Compound, Space group, Functional, Remark, Theoretical bandgap [eV]
Au2Ba4AsP, "P2/m, #10", HSE06 hybrid DFT, -, 1.05
CoNdB5O10, "P21/c, #14", HSE06 hybrid DFT, 4f levels left out, 5.06
BaTh(PO4)2, C2, r2SCAN meta-GGA, -, 5.55
C5H5BrCuN3O2, "P21/c, #14", HSE06 hybrid DFT, -, 1.73
Ca2AsP, R3m, HSE06 hybrid DFT, -, 0.55
Ca2Ag3RuO6, C2/m, GW (G0W0@r²SCAN), -, 1.62
RuNbAs, "P-62m, #189", HSE06 hybrid DFT, -, 0.00
C7H9CuMo3N5O10, "P21/m, #11", HSE06 hybrid DFT, -, 2.72